DFT results

[r2SCAN meta-GGA] LaIrGa in P-62m: La 5d contribution to N(EF) in states per eV per La atom = 0.82, La 4f contribution to N(EF) in states per eV per La atom = 0.12, Ir 5d contribution to N(EF) in states per eV per Ir atom = 0.54, Ga 4s contribution to N(EF) in states per eV per Ga atom = 0.053, Ga 4p contribution to N(EF) in states per eV per Ga atom = 0.85